DFT results

| Crystal | Space group | Case | Functional | Remark | Result |
|---|---|---|---|---|---|
| Ir1 Li1 | P-6m2 | - | DFT-PBEsol | - | resistivity from phonons at 300 K (in the basal plane) 6.081 μΩ cm; electron-phonon coupling constant λ 0.341 |
| GaAl4P2As3 | I-4m2 | -0.75% uniaxial strain along [110] | DFT (r2SCAN) | - | volume 21.8 Å³/atom |
| Bi1 K3 Nb2 O9 | P-3m1 | - | DFT-PBEsol | - | formation energy -2.12 eV/atom |
| H4 Li1 Na3 Te4 | P1 | - | DFT (r2SCAN) | doubtful; without LO-TO splitting | highest zone-center phonon 2095 cm-1 |